r²SCAN+rVV10 gives a C atom (in C6H8Ir; bonded to 2 H and 2 C; one of 2 alike) of the adsorbed product of the step O-H* + Ir(MeCp)(chd) → O-Ir(chd)* + MeCpH (chd = 1,3-cyclohexadiene) on silanol-terminated SiO2 (α-cristobalite, (101) face) with 4.9 single ≡Si–OH sites per nm² (coverage 0.61 per nm²) (remark: the product may have lower forms) a shortest bond length C-H of 1.09 Å, a longest bond length C-H of 1.10 Å, a shortest bond length C-C of 1.51 Å, a longest bond length C-C of 1.54 Å and a height above the adsorbate-free surface's top heavy atom of 2.0 Å.